Computed values

thermal ALD of RhSi on Si-terminated MnP-type RhSi(011) (axes b < a < c) from Rh(Me-amd)(CO)2, then SiH4, then H2 (doses: 10 Pa for 2 s then 100 Pa for 10 s then 100 Pa for 10 s, with 5 s purges, Me-amd: N,N'-dimethylacetamidinate) was studied in a mean-field microkinetic model on RPBE//rev-vdW-DF2 (worse than guessing on published processes) (remark: this model missed its lab check; growth from the precursor alone may be false; the precursor already loosens a ligand as it lands; the model has no sink for the precursor's carbon, so any that stays limits growth; self-limited growth, with solid Si3N4 favoured), where its net Rh growth per cycle at 200 °C equals 4.1 atoms/nm² and its net Si growth per cycle at 200 °C equals 4.2 atoms/nm².
thermal ALD of Rh on Rh(111) from [RhCl(PF3)2]2, then NH3 (doses: 10 Pa for 2 s then 100 Pa for 10 s, with 5 s purges) was studied in a mean-field microkinetic model on RPBE//rev-vdW-DF2 (worse than guessing on published processes) (remark: this model missed its lab check; depends on steps whose barriers are unknown; no growth of Rh; that may be false, as this functional puts deposition too far uphill), where its net Rh growth per cycle at 100 °C equals 0.00 atoms/nm² and its net Rh growth per cycle at 200 °C equals 0.00 atoms/nm².